{"compound": "monoclinic HfO2(-111):S (0.8 S per nm² in place of O, initially bare)", "system": "recoil ejection of Hf from the surface, Hf launched straight out along the surface normal, E_recoil = 17.93 eV, 5×Hf-O + 1×Hf-S bonds, 1.13 Å under the highest atom, A = 1.31 nm², T = 0 K, one run", "method": "r2SCAN molecular dynamics", "net potential-energy increase ΔEp after 13.46 fs [eV]": 1.87, "net potential-energy increase ΔEp after 24.7 fs [eV]": 3.63, "net potential-energy increase ΔEp after 39.48 fs [eV]": 5.59, "net potential-energy increase ΔEp after 53.08 fs [eV]": 7.49, "net potential-energy increase ΔEp after 70.91 fs [eV]": 10.12, "net potential-energy increase ΔEp after 94.83 fs [eV]": 12.12}